DFT results

breaking of the Si-Si bond in SiH2(NH2)-SiH3 by HF in water (silicon-rich nitride modelled as a cluster), 3 added explicit waters, c(etchant) = 1 mol/L, along the associative path | LC-ωPBE-D3(BJ)/SMD//B3LYP-D4 (remark: this method missed its lab check; probably overstates the barrier, as another protonated group would leave first) | maximum Gibbs energy rise from the reactants or any minimum to a later transition state at 25 °C: 99.6 kJ/mol | lg(k/s⁻¹) per bond from Eyring theory at 25 °C and c(etchant) = 1 mol/L: -4.7
aqueous-phase hydrolysis of the Ti-O linkage by water in the Ti(OH)F2-OTi(OH)3 cluster representing TiO2, hydrolysis in pure water, 3 additional explicit water molecules | PBE0-D3(BJ)/SMD//B3LYP-D4 (remark: this method missed its lab check; the metal has fewer neighbors than in many solids, so may react far more easily than its film; the metal may hold too few waters; ωB97M-V's barriers on metals are below measured ones; forms with a further bridge, which can be much lower, were left out) | maximum Gibbs energy rise from the reactants or any minimum to a later transition state at 25 °C: 31.2 kJ/mol | log10 of the Eyring rate constant per bond (s⁻¹) in pure water at 25 °C: 7.3
breaking of the Si-N bond by HF2⁻(aq) in SiN_x modeled as the cluster SiF3-N(SiH3)2, 2 added explicit waters, c(etchant) = 1 mol/L, along the associative path | r2SCAN-D4/SMD//B3LYP-D4 (remark: this method missed its lab check; ωB97M-V's Si-N barriers are far below those from measured etch rates) | maximum Gibbs energy rise from the reactants or any minimum to a later transition state at 25 °C: 33.1 kJ/mol | lg(k/s⁻¹) per bond from Eyring theory at 25 °C and c(etchant) = 1 mol/L: 7.0
Si–Ge bond oxidation by aqueous H2O2/HF in the Si(GeH3)2(OH)-GeH3 cluster model of SiGe, 3 extra explicit H2O, preassociated etchant at 1 mol/L, multistep oxidation | r2SCAN-D4/SMD//B3LYP-D4 (remark: this method missed its lab check; a structure keeps a stray imaginary mode; ωB97M-V's barriers for Ge and SiGe are far above those from measured etch rates) | maximum Gibbs energy rise from the reactants or any minimum to a later transition state at 25 °C: 80.0 kJ/mol | log10 of the pseudo-first-order Eyring rate constant per bond in s⁻¹ at 25 °C and 1 mol/L preassociated etchant: -1.2